Simulation summary

Task: estimate the PBEsol result for a Hf monomer at a close-packed step on Pt(100) (remark: the same calculation in r2SCAN+rVV10 missed its lab check on metal adatoms; the adatom is metastable, as it's lower once it enters or rearranges the surface).
Answer: E_ads(step foot) relative to the gas-phase atom (negative = exothermic) -10.237 eV